Fe<sub>2</sub>Ni<sub>3</sub>Al<sub>3</sub> [Amm2, No. 38] by PBEsol → Ni–neighbour distance averaged over the 8 closest atoms 2.464 Å
Sc<sub>4</sub>RhPd<sub>2</sub>Au [R-3m, No. 166], V<sub>Rh</sub><sup>0</sup> defect, 32-atom host supercell, chemical potentials taken from the elemental phases by PBEsol → E<sub>form</sub> 2.36 eV
Ag2CdSnS2Se2 [Fmm2], O substituting for S, 1 in 8 by r2SCAN → substitution energy -0.48 eV
Mg<sub>7</sub>Sn [I4/mmm, No. 139] by HSE06 → near-Fermi-level density of states (DOS, window half-width ≈ 0.4 eV) 0.342 states/eV per atom
Mo3ReS7Te [Pm], neutral S vacancy (site 6 of 7), 24-atom cell by r2SCAN → near-Fermi-level density of states (DOS, window half-width ≈ 0.4 eV) 0.337 states/eV per atom, spin polarisation near the Fermi level 9.02 %, M<sub>tot</sub> per cell 0.905 μ_B, largest single-site spin moment (m<sub>max</sub>) 0.303 μ_B
In3N2As [P3m1], P substituting for As (site 2 of 2), 1 in 6 by MACE-MPA-0 (machine-learned potential) → substitution energy -0.22 eV
CsLaSTe [R3m], Y substituting for La, 1 in 13 by r2SCAN → calculated largest E<sub>g</sub> near the Fermi energy 1.958 eV, calculated ε(lowest unoccupied) − ε(highest occupied) 1.958 eV
Cs<sub>2</sub>MgI<sub>4</sub> [I4/mmm, No. 139], (100) face, 8.7 Å thick film by HSE06 → average nearest-neighbour interatomic distance 3.171 Å, vertical distance between the film's topmost and bottommost nuclei 6.389 Å, minimum nearest-neighbour distance 2.826 Å
ordered Mg<sub>0.75</sub>Zn<sub>0.25</sub>Cu<sub>2</sub> [Cm, No. 8], Li<sub>Cu</sub> defect (site 3 of 4), site fraction 1/24 by PET-OMat-S (machine-learned potential) → substitution energy 0.05 eV
Sn<sub>2</sub>PtS<sub>2</sub>Se<sub>4</sub> [P3m1, No. 156], V<sub>Se</sub><sup>0</sup> defect (site 2 of 4), 36-atom host supercell, chemical potentials taken from the elemental phases by r2SCAN (remark: doubtful: it includes the strain energy of another functional's geometry) → E<sub>form</sub> 1.45 eV
IrPt<sub>3</sub>Ge<sub>4</sub> [Pm, No. 6], V<sub>Ge</sub><sup>0</sup> defect (next to 2 Ge, 1 Ir and 5 Pt), simulation box of 32 atoms by r²SCAN+SOC → near-Fermi-level density of states (DOS, window half-width ≈ 0.4 eV) 0.266 states/eV per atom
ZrMnGe<sub>2</sub> [P4/nmm, No. 129] by r2SCAN (remark: doubtful: the run may have ended in a false, metastable or unconverged electronic or spin state) → unit-cell edge length a 3.755 Å, c lattice constant 9.535 Å
Ag<sub>2</sub>TeS<sub>2</sub>Se [Cmc2<sub>1</sub>, No. 36], (010) face, 8.4 Å thick film by r2SCAN → CBM depth below vacuum 4.12 eV
ordered Cd<sub>0.5</sub>Zn<sub>0.5</sub>O [Pna2<sub>1</sub>, No. 33], (010) face, 10.3 Å thick film by r2SCAN → CBM depth below vacuum 4.96 eV
KTlSe3 [Cmc21] by HISS+SOC → calculated electronic band gap 1.31 eV
NbV3Mo2Si2 [Pmm2] by r2SCAN → Nb–neighbour distance averaged over the 14 closest atoms 2.811 Å